Calculated properties

[TASK on r2SCAN+rVV10 geometries] 2H-MoSe2 (P63/mmc) substitutionally doped with vanadium to 6.7×10²⁰ cm⁻³ (4.17% of the molybdenum sites), ordered uncharged dopants in a bulk layered crystal, r2SCAN+rVV10-optimized lattice of the undoped material, spin-orbit effects ignored (remark: not checked against measurements): Ec(0.25 of K→H) − E_CBM in the undoped host = 0.032 eV, doped-minus-undoped energy of the conduction valley at 0.25 of the way from K to H relative to the conduction band edge = -0.016 eV, energy separation of the K valence valley below the VBM in the pristine host = 0.330 eV, shift on doping of the K hole-valley depth below the valence band maximum = -0.069 eV
[r2SCAN] amorphous In-Ga-Zn oxide (In:Ga:Zn = 3:1:2), In atom (bonded to 5 O and 1 H; to 5 O without the defect; 1.91 Å from the defect) at interstitial H (charge -1; as H on metal; nearest metals Zn at 1.7 Å, In at 1.9 Å, In at 2.2 Å, In at 2.8 Å and In at 3.2 Å) (remark: such values missed their lab check, which had only other elements; a learned potential made the glass; usually not the lowest form at this charge): C_Q(¹¹⁵In) = -296 MHz, EFG asymmetry parameter η = 0.46
[r2SCAN on HSE06 geometries] HfZrO4 (HZO) (space group Pc), Al on the Zr site adjacent to N on the O site, polar orthorhombic phase, Hf and Zr in alternate (001) planes, charge +1, spin 1/2, on the O site with 1 Hf and 2 Zr at a mean 2.11 Å, about C1 symmetry, nucleus: N with 1 O at 1.41 Å, 1 Al at 1.93 Å and 1 Hf at 2.34 Å, part of the defect and with the most spin: ¹⁴N NQCC = -6.74 MHz, site spin magnetisation (Voronoi-cell integration) = 0.802 electrons
[rev-vdW-DF2] SiCl4 on NiSi(111) (Ni/Si termination) precovered by 1,4-diisopropyl-1,4-diazabutadiene at 0.6 per nm², 1.54 nm² cell, iPr-dad: 1,4-diisopropyl-1,4-diazabutadiene (remark: this method missed its lab check on clean surfaces): adsorbate binding energy (negative = attractive) = -0.50 eV